Computed values

Q: What does LAK with a full core hole on r2SCAN geometries give for the mean spectrum of 8 random O atoms in amorphous InGaZnO4 of low density (5.53 g/cm³) (defect-free, quenched sample 3, 1 eV broadening, energy scale calibrated to ZnO's measured peak) (remark: not checked against measurements; a learned potential made the glass)?
A: The O K-edge XAS peak cross-section (1st of 2 peaks) is 0.93 Mb and the peak absorption cross section at the oxygen K edge (2nd peak out of 2) is 0.70 Mb.